Computed values

Formula  Case  Theory  Remark  ΔE_ads (negative means binding) [eV]
Si2Cl6 adsorbed on the β-Si3N4(0001) surface bearing 6.0 F and 6.0 NH groups per nm²  non-dissociative adsorption, θ = 0.67 nm⁻²  HSE06-D3//r²SCAN+rVV10  not checked against measurements  -0.69
MeNH2 adsorbed on bare Ru(0001)  coverage 0.99 per nm², intact  rev-vdW-DF2  the same calculation in r2SCAN+rVV10 missed its lab check  -1.38